Calculated properties

compound	space group	method	density of states within about 0.4 eV of the Fermi energy [states/eV per atom]
WNb3S7Te	Pm	vdW-DF-C09	0.607